Simulation summary

β-Si3N4(0001) with 6.0 OH and 6.0 NH per nm², reaction N-H* + Ru(C6H6)(chd) → N-Ru(chd)(C6H6·H)* (Ru(C6H6)(chd) = (benzene)(1,3-cyclohexadiene)ruthenium), 1.50 nm² cell
functional: ωB97M-V//r²SCAN+rVV10
remark: r2SCAN+rVV10 missed its lab check on barriers; a lower path may exist; a structure isn't fully relaxed; other bonds change too; the saddle may be that of another motion; the slab has a lower form
activation barrier (from the adsorbed state): 3.44 eV
transition-state energy (relative to the separated reactants): 2.57 eV

bare Cu(111), reaction Ir(MeCp)(chd) → Ir(chd)* + MeCp* (Ir(MeCp)(chd) = (1,3-cyclohexadiene)(methylcyclopentadienyl)iridium), 0.88 nm² cell
functional: r²SCAN+rVV10
remark: this method missed its lab check on barriers
activation barrier (from the adsorbed state): 0.89 eV
transition-state energy (relative to the separated reactants): -0.03 eV

bare CoSi2(111), ending in a Si-Co-Si trilayer, reaction C4H9S* → C4H9* + S* at a full inhibitor layer of butanethiol (bound by BuSH → C4H9S* + H*; 3.6 per nm²), 1.10 nm² cell
functional: r²SCAN+rVV10
remark: this method missed its lab check on layers' densities and losses
activation barrier: 1.59 eV

amorphous Ta₂O₅ with 4.7 OH/nm² after O-H* + Ru(cymene)(chd) → O-Ru(cymene)(chd·H)*, reaction Ru(cymene)(chd·H)* + H2 → Ru(chd·H)(H2)* + cymene (with the co-reactant's H-H bond parted), in-plane cell area 1.27 nm²
functional: HSE06-D3(BJ)//r²SCAN+rVV10
remark: not checked against measurements; a lower path may exist; an approximate top, which may be no true saddle; an unconfirmed saddle; one patch of a glass that a learned potential made; the slab has a lower form
activation barrier (from the adsorbed state): 1.18 eV
transition-state energy (relative to the separated reactants): 1.03 eV

(2×1)-reconstructed Si(100) with each dimer capped by one NH₂ and one H (NH₂ groups all on the same side of the row), reaction Mo(CO)6 → Mo(CO)5* + CO, in-plane cell area 1.18 nm²
functional: rev-vdW-DF2//r²SCAN+rVV10
remark: r2SCAN+rVV10 missed its lab check on barriers
activation barrier (from the adsorbed state): 1.30 eV
transition-state energy (relative to the separated reactants): 0.89 eV

clean (100)-oriented TiN surface, reaction Mo(MeCp)(CO)2(NO) → O* + C8H7MoNO2* (Mo(MeCp)(CO)2(NO) = dicarbonyl(methylcyclopentadienyl)(nitrosyl)molybdenum) at a full inhibitor layer of aniline (bound by aniline → C6H6N* + ½ H2; 4.5 per nm²), in-plane cell area 1.78 nm²
functional: rev-vdW-DF2//r²SCAN+rVV10
remark: not checked against measurements; from a constrained structure, not a true saddle; its electronic state is in doubt
activation barrier (from the adsorbed state): 4.00 eV

Si0.5Ge0.5(100)-(2×1), with one H on each dimer atom, reaction Ge-H* + Ru(tmm)(CO)3 → Ge-Ru(CO)3(tmm·H)* (Ru(tmm)(CO)3 = tricarbonyl(trimethylenemethane)ruthenium), 1.22 nm² cell
functional: optB88-vdW//r²SCAN+rVV10
remark: r2SCAN+rVV10 missed its lab check on barriers; a higher saddle may lie on the way; an unconfirmed saddle; one random arrangement of the alloy
activation barrier (from the adsorbed state): 1.40 eV
transition-state energy (relative to the separated reactants): 0.85 eV

amorphous WO3 with 4.1 OH per nm² (a model of tungsten's native oxide), carrying the product of O-H* + Mo(cht)(CO)3 → O-Mo(CO)3(cht·H)*, reaction Mo(CO)3(cht·H)* + H2 → MoH(CO)3(cht·H)* + H* (with that H on an atom that held the fragment), 1.46 nm² cell
functional: rev-vdW-DF2//r²SCAN+rVV10
remark: not checked against measurements; a lower path may exist; an unconfirmed saddle; one patch of a glass that a learned potential made; the precursor's own reaction is doubtful
activation barrier (from the adsorbed state): 1.12 eV
transition-state energy (relative to the separated reactants): 1.02 eV

native Mo oxide modelled as amorphous MoO₃ at an OH density of 4.1 nm⁻², after the reaction O-H* + MoO₂Br₂ → O-MoO₂Br* + HBr, reaction MoO2Br* + H2 → (MoO2Br·H2)* (with its H-H bond parted), in-plane cell area 1.46 nm²
functional: HSE06-D3(BJ)//r²SCAN+rVV10
remark: not checked against measurements; a structure isn't fully relaxed; one patch of a glass that a learned potential made; the path was followed in a higher electronic state; the precursor's own reaction is doubtful
activation barrier (from the adsorbed state): 1.84 eV
transition-state energy (relative to the separated reactants): 1.75 eV

Ru (0001), bare, reaction Ir(acac)3 → Ir(acac)2* + acac* (Ir(acac)3 = tris(acetylacetonato)iridium), in-plane cell area 1.57 nm²
functional: optB88-vdW//r²SCAN+rVV10
remark: r2SCAN+rVV10 missed its lab check on barriers; crowded by its periodic images; the adsorbed molecule has a nearly broken bond
activation barrier (from the adsorbed state): 1.21 eV

chlorinated (1̄11) face of monoclinic-phase HfO₂ with 2.3 singly coordinated and 6.9 bridging Cl ligands per nm², reaction Cl* + MoF6 → F* + MoF5Cl, in-plane cell area 1.31 nm²
functional: optB88-vdW//r²SCAN+rVV10
remark: r2SCAN+rVV10 missed its lab check on barriers; includes the strain of a crowded layer; the saddle covers only part of the step
activation barrier (from the adsorbed state): 0.92 eV
transition-state energy (relative to the separated reactants): 0.54 eV

clean C54-TiSi₂(001) surface, reaction C4H9S* + H2O → BuSH + OH* at a full inhibitor layer of butanethiol (bound by BuSH → C4H9S* + H*; 5.1 per nm²), in-plane cell area 1.57 nm²
functional: RPBE//r²SCAN+rVV10
remark: r2SCAN+rVV10 missed its lab check on layers' densities and losses; a higher saddle may lie on the way; the slab has a lower form
activation barrier (from the adsorbed state): 0.45 eV
transition-state energy (relative to the separated reactants): 0.73 eV

Mo (110), bare, reaction C2H5* + H2 → C2H6 + H* at a full inhibitor layer of iodoethane (bound by EtI → C2H5* + I*; 2.6 per nm²), in-plane cell area 1.54 nm²
functional: optB88-vdW//r²SCAN+rVV10
remark: r2SCAN+rVV10 missed its lab check on layers' densities and losses; a lower path may exist; the saddle may be that of another motion
activation barrier (from the adsorbed state): 0.56 eV
transition-state energy (relative to the separated reactants): 0.48 eV
largest barrier from a minimum on the path itself: 1.33 eV

bare cubic TaN(100), distorted, reaction MoCl5 → MoCl4* + Cl* at a full inhibitor layer of butylphosphonic acid (bound by BuPO3H2 → PC4H10O3* + ½ H2; 5.2 per nm²), in-plane cell area 1.54 nm²
functional: optB88-vdW//r²SCAN+rVV10
remark: not checked against measurements; a structure isn't fully relaxed; from a constrained structure, not a true saddle; its electronic state is in doubt; the adsorbed precursor is ionized, so this holds only at about one per cell; the ideal slab's distortion is peculiar to this cell
activation barrier (from the adsorbed state): 5.67 eV

hydroxylated monoclinic ZrO2(-111), with 4.5 bridging OH per nm², carrying the product of O-H* + Ru(EtCp)(dmpd) → O-Ru(EtCp)* + Hdmpd, reaction Ru(EtCp)* + H2 → RuH(EtCp)* + H* (with that H on an atom that held the fragment), in-plane cell area 1.33 nm²
functional: HSE06-D3(BJ)//r²SCAN+rVV10
remark: not checked against measurements; a barrierless path may exist; includes a rearrangement of the surface; the adsorbed and transition states count from slightly different forms of the surface; the reference surface relaxed to a lower form; the surface rearranged as it relaxed
activation barrier (from the adsorbed state): 0.39 eV

amorphous Si₂N₂O (1.7 NH₂/nm², 3.4 OH/nm², 3.4 NH/nm²), reaction O-H* + Mo(PhEt)2 → O-Mo(PhEt)(PhEt·H)* (Mo(PhEt)2 = bis(ethylbenzene)molybdenum), in-plane cell area 1.18 nm²
functional: ωB97M-V//r²SCAN+rVV10
remark: r2SCAN+rVV10 missed its lab check on barriers; a higher saddle may lie on the way; a lower path may exist; an unconfirmed saddle; its edge-sharing tetrahedra may be unusually reactive; one patch of a glass that a learned potential made; the slab has a lower form
activation barrier (from the adsorbed state): 1.78 eV
transition-state energy (relative to the separated reactants): 0.68 eV

AlN(0001), with NH2 on three in four of the top Al atoms and NH3 on the rest, carrying the product of N-H* + MoO2(acac)2 → N-MoO(OH)(acac)2*, reaction MoO(OH)(acac)2* + H2 → MoHO(OH)(acac)* + Hacac, in-plane cell area 1.00 nm²
functional: optB88-vdW//r²SCAN+rVV10
remark: not checked against measurements; an unconfirmed saddle; the adsorbed and transition states count from slightly different forms of the surface; the polar slab has an unscreened field; the precursor's own reaction is doubtful; the saddle covers only part of the step
activation barrier (from the adsorbed state): 0.97 eV

hydroxylated rutile SnO₂(110), with 4.7 terminal OH and 4.7 bridging OH per nm², reaction O-H* + MoOCl4 → O-MoCl4(OH)*, in-plane cell area 1.29 nm²
functional: r²SCAN+rVV10
remark: this method missed its lab check on barriers; a lower, reacted state exists; includes a surface proton's move; other bonds change too; sensitive to the slab's thickness; the saddle may be that of another motion
activation barrier (from the adsorbed state): 0.88 eV

pristine NiSi(010) in the Pnma setting, where b is the smallest lattice parameter, reaction Ru(dmbd)(CO)3 → C9H9O3Ru* + H* (by C-H scission; Ru(dmbd)(CO)3 = tricarbonyl(2,3-dimethylbutadiene)ruthenium), in-plane cell area 1.13 nm²
functional: RPBE//r²SCAN+rVV10
remark: r2SCAN+rVV10 missed its lab check on barriers; a lower path may exist; a lower, reacted state exists; includes a rearrangement of the surface; the slab has a lower form
activation barrier (from the adsorbed state): 0.86 eV

OH-passivated 4H-SiC(0001) (one Si–OH bond per topmost Si), reaction Ru(PhEt)(Et-chd) → Ru(PhEt)* + Et-chd (with further changes of bonds; Ru(PhEt)(Et-chd) = (1-ethyl-1,4-cyclohexadiene)(ethylbenzene)ruthenium), in-plane cell area 0.98 nm²
functional: r²SCAN+rVV10
remark: this method missed its lab check on barriers; a lower path may exist; crowded by its periodic images; from a constrained structure, not a true saddle; on the hexagonally stacked one of this polytype's two terraces
activation barrier (from the adsorbed state): 2.77 eV

Co (0001), bare, reaction CoCp2 → Co(C5H5)* + C5H5* (CoCp2 = bis(cyclopentadienyl)cobalt) at a full inhibitor layer of butanethiol (bound by BuSH → C4H9S* + ½ H2; 6.1 per nm²), less one molecule per cell,, in-plane cell area 1.47 nm²
functional: rev-vdW-DF2//r²SCAN+rVV10
remark: not checked against measurements; a surface atom is drawn up, over an unknown barrier; from a constrained structure, not a true saddle; its electronic state is in doubt; the inhibitors move aside, over an unknown barrier
activation barrier (from the adsorbed state): 4.58 eV

bare Ta(110), reaction Hf(NMe2)4 → C8H23HfN4* + H* (by C-H scission; Hf(NMe2)4 = tetrakis(dimethylamido)hafnium), 1.23 nm² cell
functional: r²SCAN+rVV10
remark: this method missed its lab check on barriers
activation barrier (from the adsorbed state): 0.38 eV
transition-state energy (relative to the separated reactants): -3.13 eV

α-cristobalite SiO2(101) with 4.9 NH2 per nm², reaction Mo(CO)6 → Mo(CO)5* + CO, 1.63 nm² cell
functional: rev-vdW-DF2//r²SCAN+rVV10
remark: r2SCAN+rVV10 missed its lab check on barriers; the slab has a lower form; the surface is metastable, as it has a lower form
activation barrier (from the adsorbed state): 1.08 eV
transition-state energy (relative to the separated reactants): 0.70 eV

tungsten (110) surface with an ordered (2×1) oxygen adlayer in three-fold hollows at half-monolayer coverage, reaction MoO2Cl2 → MoOCl2* + O*, in-plane cell area 1.13 nm²
functional: optB88-vdW//r²SCAN+rVV10
remark: r2SCAN+rVV10 missed its lab check on barriers; a bond of the adsorbed molecule is much longer than in the gas; a higher saddle may lie on the way; a structure isn't fully relaxed; the path was followed in a higher electronic state
activation barrier (from the adsorbed state): 0.17 eV

Cu₂O(100), 5.6 bridging OH per nm², as native-oxide model for Cu, with O-WCl₄* from WCl₅ + O-H* → O-WCl₄* + HCl, reaction WCl4* + H2 → WHCl3* + HCl, in-plane cell area 1.43 nm²
functional: r²SCAN+rVV10
remark: not checked against measurements
activation barrier (from the adsorbed state): 1.05 eV
transition-state energy (relative to the separated reactants): 0.97 eV
reaction energy (from the separated reactants to the adsorbed products): 0.83 eV
reaction energy (from the separated reactants to the separated products): 1.28 eV
desorption energy of the gaseous product: 0.45 eV